Simulation summary

melt-quenched amorphous Zr65W14Cu12Si9 was studied in r²SCAN (remark: a learned potential made the glass), where its isochoric specific heat capacity from harmonic phonons at 500 K equals 0.257 J g⁻¹ K⁻¹ and its isochoric specific heat capacity from harmonic phonons at 600 K equals 0.259 J g⁻¹ K⁻¹.